DFT results

r²SCAN+rVV10 run on K2IrO3 [Immm] finished: ΔHf = -1.33 eV atom⁻¹
DFT-r2SCAN run on Cr4Ti4N7 [P4/mmm] finished: mass density = 5.66 g/cm³, signed distance to the hull of all other phases (positive above) = 65 meV per atom, cohesive energy of the solid = 5.73 eV atom⁻¹, total DOS at the Fermi energy = 0.31 per eV per atom
DFT-r2SCAN run on KNaVF6 [P4/nmm] finished: volume = 15.6 Å³ per atom
DFT-r2SCAN run on LiHf2Al3 [R-3m] finished: highest magnetic moment on any atom = 0.36 Bohr magnetons, net magnetization = 0.00 T, unsigned degree of spin polarisation at EF = 0.0 %, ferromagnetic stabilization energy relative to the lowest competing magnetic order = -1 meV per magnetic atom
DFT-r2SCAN run on Nb2Os [I4/mmm] finished: magnetization M = 0.00 μB per atom
DFT-PBE run on Sm2MgO2Se2 [P42/nmc] finished: volume = 20.8 Å³ per atom
r²SCAN+rVV10 run on Cs4CuO3 [Immm] finished: magnetization M = 0.00 μB per atom
DFT-PBEsol run on Ca(BH4)2 [P3121], compare: structure finished: PBEsol equilibrium volume = 11.23 Å³ per atom, PBEsol formation enthalpy ΔHf at 0 K = -0.349 eV atom⁻¹
r²SCAN+rVV10 run on NaLaS2 [P63mc] finished: volume = 25.6 Å³ per atom
r²SCAN+rVV10 run on ScRuAs [P-62m] finished: shear modulus G = 92 GPa, Young's modulus E = 234 GPa
r²SCAN+U fit to orders run on KMn2GaO6 [Cmcm], transition: Curie finished: Weiss constant from a fit to ordered spin states = 122 K, magnon band width W_mag (fit to spin configurations) = 46 meV
DFT-r2SCAN run on Hf2SnO6 [Pca21] finished: mass density = 8.69 g/cm³, signed distance to the hull of all other phases (positive above) = 25 meV per atom, cohesive energy of the solid = 6.80 eV atom⁻¹
DFT-HSE06 run on rhombohedral LaFeO3 [R-3c] finished: calculated minimum direct band gap = 3.73 eV
DFT-PBE run on BaCe3O4Cl4 [P4mm] finished: mass density = 5.29 g/cm³, signed distance to the hull of all other phases (positive above) = 44 meV per atom, cohesive energy of the solid = 5.73 eV atom⁻¹, total DOS at the Fermi energy = 1.27 per eV per atom
DFT-r2SCAN run on Gd2Pd2Bi [P4/mbm] finished: shear modulus G = 27 GPa, Young's modulus E = 74 GPa
r²SCAN+U run on TaMoO4 [I41md] finished: maximum spin polarization of the current over all directions = 0.0 %, largest altermagnetic band splitting = 0.00 eV, average altermagnetic spin splitting = 0.000 eV, energy gain of the most stable altermagnetic configuration over the lowest non-altermagnetic one = -0.7 meV per magnetic atom